First-principles data

Task: estimate the r2SCAN result for RbSCN (space group Pbcm).
Answer: theoretical density 2.54 g/cm³, energy above the convex hull of competing phases 16 meV per atom and cohesive energy (E_coh) 4.56 eV/atom

Task: estimate the r2SCAN result for Li3CuCl4 (space group P-43m).
Answer: average volume per atom 20.0 A^3/atom

Q: What does diffusion Monte Carlo on cohesion (with LDA's fixed nodes, against r²SCAN) give for cristobalite-type BAsO4?
A: The DMC correction to the cohesive energy is 0.03 eV/atom.

Task: estimate the PBE result for ordered Sr0.5Ca0.5F2 (space group I41/amd).
Answer: theoretical density 3.68 g/cm³, energy above the convex hull of competing phases 13 meV per atom and cohesive energy (E_coh) 5.27 eV/atom

Q: What does r2SCAN give for YOs2B2 (space group Fddd)?
A: The theoretical density is 11.20 g/cm³, the cohesive energy (E_coh) is 7.09 eV/atom and the density of states at the Fermi level is 0.30 per eV per atom.

Task: estimate the r2SCAN result for LiMnF3 (space group R32).
Answer: average volume per atom 11.2 A^3/atom

Task: estimate the r²SCAN+rVV10 result for MnTe2 (space group Pnnm).
Answer: magnetic moment 0.00 μB/atom

Task: estimate the r2SCAN result for LiSiON (space group Pmn21).
Answer: magnetic moment 0.00 μB/atom

Task: estimate the r²SCAN+U result for Cs3FeF6 (space group Fm-3m).
Answer: average volume per atom 21.3 A^3/atom

Q: What does PBEsol give for EuSb2O4I (space group P4/mmm)?
A: The f-electron excitation energy to the unoccupied bands in the Hubbard-I approximation is 7.8 eV.

Task: estimate the r2SCAN result for Mn2CoAl3 (space group P4/mmm).
Answer: magnetic moment 0.00 μB/atom

Q: What does HSEsol give for Rb2TiTeSe2 (space group Cmcm)?
A: The calculated smallest direct gap is 1.47 eV and the theoretical density is 4.25 g/cm³.